Calculated properties

Ni2Si (Pnma), interstitial Si by r2SCAN meta-GGA (remark: this method missed its lab check on diffusion in compounds; its lowest form is Si on Ni's site plus Ni interstitial) => saddle-point energy relative to the unreconstructed defect (along a) 0.40 eV